Within r²SCAN+rVV10 with HSE06 band edges, ZrMo2(110) [Fd-3m]/Al2O3(100) [C2/m] (remark: this method failed a lab check: a barrier's change between two metals on one substrate) is found to have an n-type Schottky barrier of 1.41 eV and a p-type Schottky barrier of 5.23 eV.

Cmcm YSi(001) on I-42m Ag2BaGeS4(100) was studied in r²SCAN+rVV10 with HSE06 band edges (remark: this method failed a lab check: a barrier's change between two metals on one substrate), where its n-type Schottky barrier equals 0.59 eV and its p-type Schottky barrier equals 1.03 eV.

the interface between ZrCu5 and 4H-SiC(0001) was studied in r²SCAN with HSE06 band edges (remark: this method failed its lab check), where its n-type Schottky barrier equals 1.68 eV and its p-type Schottky barrier equals 1.46 eV.

the interface between NbIr and β-Ga2O3(010) was studied in r²SCAN with HSE06 band edges (remark: this method failed its lab check), where its n-type Schottky barrier equals 0.31 eV and its p-type Schottky barrier equals 3.87 eV.

HfNi2Ga on GaN(0001) was studied in r²SCAN with HSE06 band edges (remark: this method failed its lab check), where its n-type Schottky barrier equals 0.17 eV and its p-type Schottky barrier equals 2.99 eV.

the interface between HfIr3 and InAlP2(001) was studied in r²SCAN with HSE06 band edges (remark: this method failed its lab check), where its n-type Schottky barrier equals 0.82 eV and its p-type Schottky barrier equals 1.41 eV.

Au(001) on ZrO2(001) (tetragonal zirconia structure) was studied in r²SCAN+rVV10 with HSE06 band edges, where its n-type Schottky barrier equals 1.48 eV. Experiment gives Au on ZrO2 a Schottky barrier for electrons of 3.5 eV (ALD film on (100) Si, internal photoemission).

Within r²SCAN with HSE06 band edges, the interface between PdIn and AlGaN2(10-10) (remark: this method failed its lab check) is found to have an n-type Schottky barrier of 2.21 eV and a p-type Schottky barrier of 1.98 eV.

the interface between ZrC and InGaAs2(001) was studied in r²SCAN with HSE06 band edges (remark: this method failed a lab check: a barrier's change between two contacts on one III–V crystal; this method failed a lab check: a barrier's change between two nitrides or other such compounds on Si or Ge), where its n-type Schottky barrier equals -0.40 eV and its p-type Schottky barrier equals 0.92 eV.

Within r²SCAN with HSE06 band edges, the interface between Tm and AlP(001) (remark: this method failed a lab check: a barrier's change between two contacts on one III–V crystal; this method failed a lab check: a barrier's change between two nitrides or other such compounds on Si or Ge; 4f levels left out) is found to have an n-type Schottky barrier of 0.22 eV and a p-type Schottky barrier of 2.04 eV.

Au2Ga on BP(001) was studied in r²SCAN with HSE06 band edges (remark: this method failed its lab check), where its n-type Schottky barrier equals 1.01 eV and its p-type Schottky barrier equals 0.94 eV.

Within r²SCAN+rVV10 with HSE06 band edges, Sb2Te(0001) [P-3m1]/InGaO3(0001) [P6_3/mmc] (remark: this method failed a lab check: a barrier's change between two metals on one substrate) is found to have an n-type Schottky barrier of 0.09 eV and a p-type Schottky barrier of 3.20 eV.

Ni2Si(001) [Pnma]/ZnWO4(110) [P2/c] was studied in r²SCAN+rVV10 with HSE06 band edges (remark: this method failed a lab check: a barrier's change between two metals on one substrate), where its n-type Schottky barrier equals 0.59 eV and its p-type Schottky barrier equals 3.76 eV.

Within r²SCAN+rVV10 with HSE06 band edges, TiAl(101) [P4/mmm]/Gd3GaO6(110) [Cmc2_1] (remark: this method failed a lab check: a barrier's change between two metals on one substrate; 4f levels left out) is found to have an n-type Schottky barrier of 1.64 eV and a p-type Schottky barrier of 3.69 eV.

MoSSe monolayer (Se side down) supported on ZrC(100) was studied in r²SCAN+rVV10 with HSE06 band edges (remark: this method failed a lab check: a barrier's change between two contacts, against spectra), where its n-type Schottky barrier equals 0.47 eV and its p-type Schottky barrier equals 1.477 eV.

Within r²SCAN with hybrid band edges, an a-Hf0.6B0.4O1.8/4H-SiC stack (remark: a learned potential made the glass; this method failed a lab check: barrier for electrons) is found to have an electron tunneling barrier of 1.333 eV.

Pt(111) [Fm-3m]/SiO2(101) [P4_12_12] was studied in r²SCAN+rVV10 with HSE06 band edges (remark: this method failed a lab check: a barrier's change between two metals on one substrate), where its n-type Schottky barrier equals 3.85 eV and its p-type Schottky barrier equals 3.70 eV. Measurements on Pt on SiO2 (amorphous) find a Schottky barrier for electrons of 4.18 eV (film, 298 K, photoemission).

the interface between Al and AlP(110) was studied in r²SCAN with HSE06 band edges (remark: this method failed a lab check: a barrier's change between two contacts on one III–V crystal; this method failed a lab check: a barrier's change between two nitrides or other such compounds on Si or Ge), where its n-type Schottky barrier equals 0.69 eV and its p-type Schottky barrier equals 1.57 eV.

Within r²SCAN with HSE06 band edges, PdSi on Si(110), with segregated Se (remark: this method failed its lab check) is found to have an n-type Schottky barrier of 0.36 eV and a p-type Schottky barrier of 0.76 eV.

LaBi(100) [Fm-3m]/Si3N4(10-10) [P31c] was studied in r²SCAN+rVV10 with HSE06 band edges (remark: this method failed a lab check: a barrier's change between two metals on one substrate), where its n-type Schottky barrier equals 3.70 eV and its p-type Schottky barrier equals 2.44 eV.

the interface between ScIn3 and AlN(000-1) was studied in r²SCAN with HSE06 band edges (remark: this method failed its lab check), where its n-type Schottky barrier equals 1.97 eV and its p-type Schottky barrier equals 3.63 eV.

Within HSE06 hybrid DFT, NiSi(100)/Si(111) contact with Sn dopant atoms on interfacial Si sites (1.3×10¹⁴ cm⁻²) (remark: an idealized interface; the same calculation in r2SCAN failed its lab check) is found to have an electron SBH of 0.40 eV and a hole barrier height of 0.75 eV.

Within r²SCAN with hybrid band edges, amorphous Sr0.8Ti0.2O1.2 on GaN (remark: a learned potential made the glass; this method failed a lab check: barrier for electrons) is found to have an electron tunneling barrier of 1.675 eV.

Within r²SCAN+rVV10 with HSE06 band edges, the NiAl(110)–AlN(11−20) interface is found to have an n-type Schottky barrier of 2.97 eV.

an a-Y0.9La0.1O1.5/GaN stack was studied in r²SCAN with hybrid band edges (remark: a learned potential made the glass; this method failed a lab check: barrier for electrons), where its electron tunneling barrier equals 1.409 eV.

Within r²SCAN+rVV10 with HSE06 band edges, the Rh(111)–Ta2O5(111) interface is found to have an n-type Schottky barrier of 1.36 eV.

Within r²SCAN+rVV10 with HSE06 band edges, P-31c Ti6O(10-11) on F-43m SiC(110) (remark: this method failed a lab check: a barrier's change between two metals on one substrate) is found to have an n-type Schottky barrier of 0.20 eV and a p-type Schottky barrier of 2.03 eV.

Within r²SCAN+rVV10 with HSE06 band edges, NdCd(110) [Pm-3m]/GdScO3(100) [Pnma] (remark: this method failed a lab check: a barrier's change between two metals on one substrate; 4f levels left out) is found to have an n-type Schottky barrier of 2.09 eV and a p-type Schottky barrier of 4.19 eV.

R-3m Y2C(0001) on R-3m SrCN2(01-12) was studied in r²SCAN+rVV10 with HSE06 band edges (remark: this method failed a lab check: a barrier's change between two metals on one substrate), where its n-type Schottky barrier equals 0.83 eV and its p-type Schottky barrier equals 3.57 eV.

Within r²SCAN+rVV10 with HSE06 band edges, Pm-3n V3Si(110) on F-43m AlAs(110) (remark: this method failed a lab check: a barrier's change between two metals on one substrate) is found to have an n-type Schottky barrier of 0.74 eV and a p-type Schottky barrier of 1.24 eV.

Within r²SCAN with hybrid band edges, an a-Nb0.9Er0.1O1.75N0.44/4H-SiC stack (remark: a learned potential made the glass; this method failed a lab check: barrier for electrons; 4f levels left out) is found to have an electron tunneling barrier of -0.578 eV.

amorphous Hf0.6Sc0.4O1.8 on Ge was studied in r²SCAN with hybrid band edges (remark: a learned potential made the glass; this method failed its lab check), where its electron tunneling barrier equals 2.733 eV and its hole tunneling barrier equals 2.723 eV.